Calculated properties

At the HSE06 hybrid DFT level, a hafnium-on-indium substitution in InP (site fraction 1/16) (remark: doubtful: it includes the strain energy of another functional's geometry) shows an energy of substitution of 0.43 eV.
At the BLYP level, TiNiAl6 (C2) shows a D(E) averaged from about 0.4 eV below to about 0.4 eV above E_F of 0.412 states/eV per atom.
At the HSE06 hybrid DFT level, a neutral Ca-on-W antisite in CaW2B6 (Immm) (27-atom cell, from the pure elements) (remark: doubtful: it includes the strain energy of another functional's geometry) shows a defect formation energy of 3.97 eV.
At the HSE06 hybrid DFT level, Cu substituting for Mg in bridgmanite (MgSiO3) (Pnma) (1 in 8) shows a unit-cell edge length a of 4.922 Å, a unit-cell edge length b of 6.874 Å, a lattice constant c of 4.787 Å, an average nearest-neighbor distance at the 8-coordinate dopant site of 2.255 Å and a volume change per atom of 0.200 %.
At the PET-MAD-S 1.6 (machine-learned potential) level, ZrRhSb (F-43m, no. 216) shows a bulk modulus of 135 GPa.
At the MACE-MPA-0 (machine-learned potential) level, the (1 1 0) surface plane of Ti4RuPd (P4/mmm, no. 123) (film 6.5 angstroms in thickness) shows a surface energy of 1.92 J/m^2.
According to r2SCAN meta-GGA, the (10-10) surface plane of YbAuSb (P63mc, no. 186) (film 8.1 angstroms in thickness) has an avg. NN distance r_NN of 2.815 Å, a slab thickness between the outermost nuclei of 6.829 Å and a minimum atomic pair distance r_min of 2.668 Å.
According to HSE06 hybrid DFT, the (100) surface of Al2PAs (Pca21) (13.6 Å film) has an electron affinity χ of 4.01 eV.
At the HSE06 hybrid DFT level, the (100) surface of In2AlNP2 (Imm2) (9.4 Å film) shows an avg. NN distance r_NN of 2.216 Å, a slab thickness between the outermost nuclei of 8.499 Å and a minimum atomic pair distance r_min of 1.839 Å.
At the r2SCAN+SOC level, Tl5BiTe4 (C2/m, no. 12) (remark: doubtful: it includes the strain energy of another functional's geometry) shows a formation enthalpy of -0.25 eV/atom.
According to BEEF-vdW, Cd4ZrSc3Bi4 (I-42m, no. 121) has a formation enthalpy of -0.29 eV/atom.
At the r2SCAN meta-GGA level, I substituting for Se (next to 1 Pt and 2 Ti) in TiPtS2Se2 (Pm) (1 in 8) shows a calculated maximum gap around the Fermi energy of 0.330 eV and a calculated electronic gap between occupied and empty levels of 0.000 eV.